{"compound": "Ge(111) with a full layer of H, one on each top Ge atom", "system": "etch step (*Ge)2GeBr2 + Br2(g) → (*Ge)GeBr3 + *GeBr (Br2 breaking the Ge-Ge back bond; once the site has reacted with 1 HBr), surface unit cell of 1.25 nm²", "method": "r²SCAN+rVV10", "remark": "a ligand bridges two atoms, which the equation doesn't show; other bonds change too", "zero-point correction to the reaction energy (from the separated reactants to the product) [eV]": 0.00}
{"compound": "α-PdCl2 (110)", "system": "ligand transfer Cl* + Hacac → acac* + HCl, which hands acac to a top Pd atom (originally bonded to 4 Cl), surface unit cell of 1.55 nm²", "method": "r²SCAN+rVV10", "remark": "the product has a lower form", "zero-point correction to the reaction energy (from the separated reactants to the separated products) [eV]": -0.17}
{"compound": "Ni(111) with a terrace Cl coverage of 1.2 nm⁻²", "system": "etch step *NiCl + *Cl → NiCl2(g) (the Ni is an adatom, and takes Cl from the terrace), surface unit cell of 0.83 nm²", "method": "r²SCAN+rVV10", "remark": "the open-shell product is less sure", "zero-point correction to the reaction energy (to the separated products) [eV]": -0.03}
{"compound": "Si0.5Ge0.5(100)-(2×1):H (one H per dimer atom)", "system": "etch step (*Si)GeH3 → *SiH + GeH2(g) (GeH2 leaving; once the site has reacted with 2 H2), Ge site with initial bond lengths Ge–H 1.53, 1.53, 1.54 Å and Ge–Si 2.40 Å, 1.53 and 2.40 Å bonds cleaved, 1.22 nm² cell", "method": "r²SCAN+rVV10", "remark": "may include the relief of strain in an etched pit; one random arrangement of the alloy", "zero-point correction to the reaction energy (to the separated products) [eV]": -0.14}
{"compound": "Si(100)-(2×1) surface with every surface dimer terminated by one Cl per atom", "system": "etch step (*Si)2(*SiCl)SnCl + Cl(g) → Sn-Cl-Si, with the radical bridging the two atoms whose bond has parted (Cl• breaking the Sn-Si back bond, from the Sn side; Sn in place of the reacting Si atom), surface unit cell of 1.18 nm²", "method": "r²SCAN+rVV10", "remark": "other bonds change too; without the halogen atom's spin-orbit coupling", "zero-point correction to the reaction energy (from the separated reactants to the product) [eV]": 0.02}
{"compound": "Ru(10-10) with 4.4 F per nm² on its terrace", "system": "etch step *RuF2 + *F → RuF3(g) (the Ru is an adatom, and takes F from the terrace), 0.92 nm² cell", "method": "r²SCAN+rVV10", "remark": "r2SCAN+rVV10's magnetism here may be an artefact; the open-shell product is less sure", "zero-point correction to the reaction energy (to the separated products) [eV]": -0.03}
{"compound": "silanol-terminated SiO2(101) in the α-cristobalite structure, αOH = 4.9 OH/nm² (single silanols only)", "system": "reaction O-Co(C5H5)* + iPrOH → O-Co(OiPr)* + CpH (co-reactant's ligand exchange; following O-H* + CoCp2 → O-Co(C5H5)* + CpH; the grafted Co is bonded to one O and one OH of the surface), surface cell area 1.63 nm²", "method": "r²SCAN+rVV10", "remark": "a second program differs on some of this step's energies; the reference surface isn't in its lowest form; the reference surface relaxed to a lower form", "zero-point correction to the reaction energy (from the separated reactants to the separated products) [eV]": -0.04}
{"compound": "bare (10-10)-oriented wurtzite ZnO surface", "system": "etch step (*F)(*O)3ZnF → the surface without it + ZnF2(g) (ZnF2 leaving; once the site has reacted with 2 HF), 1.34 nm² supercell", "method": "r²SCAN+rVV10", "zero-point correction to the reaction energy (to the separated products) [eV]": -0.04}
{"compound": "chlorinated α-Al2O3(0001) surface: 5.1 terminal Cl per nm², 5.1 bridging OH per nm²", "system": "reaction O-H* + BCl3 → O-BCl2* + HCl (first ligand exchange), 1.37 nm² surface cell", "method": "r²SCAN+rVV10", "remark": "other bonds change too", "zero-point correction to the reaction energy (from the separated reactants to the separated products) [eV]": -0.13}